{"compound": "Mg4SnSb", "space_group": "P4/mmm", "system": "(101) surface, 3.9 Å film", "method": "HSE06 hybrid DFT", "remark": "doubtful: it includes the strain energy of another functional's geometry", "E_surf [J m⁻²]": 0.50}
{"compound": "trigonal yttrium scandium antimonide YScSb₂", "space_group": "P-3m1, no. 164", "system": "(10-10) face, film 14.5 angstroms in thickness", "method": "MACE-MPA-0 (machine-learned potential)", "E_surf [J m⁻²]": 0.72}
{"compound": "rhombohedral vanadium palladium carbide V₂Pd₂C", "space_group": "R-3m, no. 166", "system": "(10-11) face, film 4.9 angstroms in thickness", "method": "HSE12s", "remark": "doubtful: it includes the strain energy of another functional's geometry", "E_surf [J m⁻²]": 1.94}
{"compound": "hexagonal lithium strontium phosphide LiSrP", "space_group": "P-6m2, no. 187", "system": "(11-20) face, film 10.6 angstroms in thickness", "method": "r2SCAN meta-GGA", "E_surf [J m⁻²]": 0.95}